The (110) surface of Co3Pt5 (space group P4/mmm) (9.5 Å film) was studied in HSEsol, where its work function Φ equals 5.1 eV. Within r²SCAN+D3(BJ)-ATM, the (100) surface of TlSe-type InGaSe2 (space group I4/mcm) (4.0 Å film) is found to have a specific surface energy of 0.4 J m-2. The point defect Hᵢ⁰ in Pd₄Ge (space group Cmmm, No. 65) (30-atom supercell) was studied in OFR2, where its DOS within ~0.4 eV of EF equals 0.461 states/eV per atom. Within HSE12s, TaPd2Au (space group Fmmm) is found to have a theoretical energy band gap of 0.0 eV. A neutral Ni vacancy in Co2PtNi2Al3 (space group Cmmm) (32-atom cell, from the pure elements) was studied in PET-OMat-S (machine-learned potential), where its formation energy equals 0.7 eV. Within TASK, Zr₂RuPd (space group P4/mmm, No. 123) is found to have a DOS within ~0.4 eV of EF of 0.751 states/eV per atom. Ca₉Te₂SeC₉ (space group P6̄2m, No. 189) was studied in MACE-MPA-0 (machine-learned potential), where its modulus of rigidity (Hill average) equals 30.72 GPa, its polycrystalline Young's modulus (Hill) equals 79.61 GPa, its highest Gamma-point phonon wavenumber of the calculated cell equals 1576 cm-1, its formation energy referenced to the P6̄m2 phases of Ca₃SeC₃ and Ca₃TeC₃ equals 1.248 meV atom⁻¹, its VRH Poisson's ratio equals 0.296 and its vL (polycrystal) equals 5.760 km s⁻¹. Within HSE06 hybrid DFT, Y₃Sc₂(112̄0) (space group R3̄m, No. 166) (5.1 Å slab) is found to have a theoretical energy band gap of 0.0 eV. The point defect In_Zn (site 2 of 2) in MgCdZnSe₃ (space group P3m1, No. 156) (substitution level 1/6) was studied in r²SCAN+D3(BJ) (remark: doubtful: the moment doesn't fit the electron count, so bands are partly filled on this k-mesh), where its total magnetization of the cell equals 0.778 μB and its highest spin moment of any atom equals 0.188 μB. Within HSE06 hybrid DFT, Mg₅Bi (space group R32, No. 155) (remark: doubtful: it includes the strain energy of another functional's geometry) is found to have a heat of formation of 0.0 eV per atom. YRh2Sn (space group P4/mmm) was studied in r2SCAN meta-GGA, where its DOS within ~0.4 eV of EF equals 0.576 states/eV per atom. Within DFT (PBEsol), the (0001) surface of Fe4CoGa2 (space group R-3m) (11.6 Å film) is found to have a DOS within ~0.2 eV of EF of 0.899 states/eV per atom, a spin polarisation near the Fermi level of -29.22 % and a highest spin moment of any atom of 2.678 μB. Within r²SCAN+rVV10, Mn₃Si₄(1 0 1) (space group I4/mmm, No. 139) (8.5 Å slab) (remark: doubtful: it includes the strain energy of another functional's geometry) is found to have a specific surface energy of 2.1 J m-2. Within DFT (PBEsol), W substituting for V in VPtGa (space group Cmcm) (1 in 8) is found to have a DOS within ~0.4 eV of EF of 0.862 states/eV per atom, a spin polarisation near the Fermi level of 5.43 %, a total magnetization of the cell of 0.629 μB and a highest spin moment of any atom of 1.433 μB. The point defect Y_Lu in NaLuRuH₆ (space group F4̄3m, No. 216) (substitution level 1/4) was studied in r2SCAN meta-GGA, where its cell parameter a equals 6.913 Å, its avg. dopant–NN distance (12 neighbors) equals 2.475 Å and its volumetric strain based on volume per atom equals 1.173 %. The point defect Hg_Mg⁰ (site 2 of 2) in Mg₂Cd₄HgSe₇ (space group R3m, No. 160) (42-atom supercell, referenced to the pure elements) was studied in DFT (PBEsol), where its formation energy equals 2.1 eV. Within mBEEF, Y2FeRu3As2P2 (space group C2) (remark: doubtful: it includes the strain energy of another functional's geometry) is found to have a formation energy referenced to the I4mm phases of YRu₂AsP and YFe₂AsP of 12.76 meV atom⁻¹. Ga₂Al₃PAs₄(1 0 0) (space group Imm2, No. 44) (8.0 Å slab) was studied in r2SCAN meta-GGA, where its theoretical energy band gap equals 1.5 eV. Co₄PtNi (space group P6/mmm, No. 191) was studied in r2SCAN meta-GGA, where its cell volume per atom equals 12 Å³ per atom. A neutral As vacancy (6-fold site) in K7TaAs4 (space group Pmn21) (24-atom cell) was studied in r2SCAN meta-GGA, where its total magnetization of the cell equals 1 μB and its highest spin moment of any atom equals 0.192 μB. A neutral Au vacancy (next to 2 Au and 6 Sn) in AuCuSn2 (space group P-3m1) (36-atom cell) was studied in HSE06 hybrid DFT, where its DOS within ~0.4 eV of EF equals 0.299 states/eV per atom. Within r²SCAN+D3(BJ), the point defect Znᵢ⁰ in ZnSiN₂ (space group R3m, No. 160) (28-atom supercell) (remark: doubtful: the result may have an error that comes from the set-up or the analysis) is found to have a maximum change in position of a host atom of 1.690 Å. The point defect Y_Al⁰ (5-fold site) in Y₂PdAuAl₄ (space group Amm2, No. 38) (32-atom supercell, referenced to the pure elements) was studied in DFT (PBEsol), where its formation energy equals 1.6 eV. The (11-20) surface of Be6NiZn (space group R-3m) (3.7 Å film) was studied in HSE12, where its theoretical energy band gap equals 0.0 eV. Within PBEsol+SOC, Mn substituting for Cd (next to 3 S and 1 Te) in Cd3S2Te (space group Cm) (1 in 15) is found to have a total magnetization of the cell of 4.993 μB, a highest spin moment of any atom of 4.227 μB and a largest absolute orbital contribution to an atom's magnetic moment of 0.010 μB. Within PBEsol+DMFT, Sc₄Co₃Zn (space group P4/mmm, No. 123) is found to have a largest persistent d-electron local moment in the paramagnet of 0.276 μB and a largest instantaneous d-shell magnetic moment of 1.452 μB. Within r²SCAN+SOC, Ru₂NiAg (space group Cmmm, No. 65) is found to have a DOS within ~0.4 eV of EF of 1.346 states/eV per atom. Within r2SCAN meta-GGA, a (010) surface slab of Nb₃MoRu₂ (roughly 13 Å in thickness, a {110} face of the cubic parent, outermost ruthenium substituted with nickel) is found to have a work function Φ of 4.0 eV. Within MS-B86bl, the point defect Hᵢ⁰ in In₇P₃As₄ (space group Imm2, No. 44) (28-atom supercell, referenced to the pure elements) (remark: doubtful: it includes the strain energy of another functional's geometry) is found to have a formation energy of 1.6 eV. Within r²SCAN+D3(BJ), the point defect As_Al⁰ (next to 3 As and 1 P) in Al₃B₂P₃As₂ (space group R3m, No. 160) (70-atom supercell, referenced to the pure elements) (remark: doubtful: it includes the strain energy of another functional's geometry) is found to have a formation energy of 2.4 eV. The (10-11) surface of Li2TeF6 (space group P-31m) (9.6 Å film) was studied in HSEsol, where its electron affinity χ equals 2.7 eV. Within HSE06 hybrid DFT, Ba₅SrSO₅ (space group Cm, No. 8) is found to have an electron effective mass of 0.59 m₀.